Calculated properties

Calculations on Cu3Au-type HfIr3 with r²SCAN yield a current spin polarisation (positive for majority spin) of 0.00 %, a min. plasma freq. over all directions of 5.95 eV, a maximum directional plasma frequency ω_p,max of 5.95 eV, a resistivity–MFP product of 8.4 10⁻¹⁶ Ω m², a best-axis ρλ product of 8.4 10⁻¹⁶ Ω m² and a ρλ along the worst axis of 8.4 10⁻¹⁶ Ω m².
Calculations on LiGeS (#166) with HSE06 yield a calculated band-gap energy of 0.6 eV.
With HSE06, as a correction to r2SCAN+rVV10, we obtain for the (001) surface of Ba2Sr2Cu2MgScO5TeSeF (#129) an ionisation energy calculated with HSE06 of 1.78 eV and a depth of the HSE06 conduction band edge below the vacuum level at the most stable surface of -0.89 eV.
Calculations on KBa5SiAsO2 (Pmn21) with r2SCAN+rVV10 yield a mass per unit volume of 4.82 g/cm³ and a cohesive energy (E_coh) of 4.14 eV atom⁻¹.
Calculations on Au4MoO5 (#82) with r2SCAN+U yield a net spin moment of 0.0 μB per atom.
With HSE06, we obtain for Sr2RuO5 (#62) a calculated direct band gap of 1.54 eV.
With r²SCAN, we obtain for YCo2Ga (#51) a calculated band-gap energy of 0.0 eV.
Calculations on Hf4TaC5 (R-3m) with PBEsol yield a volume per atom of 12 Å³/atom.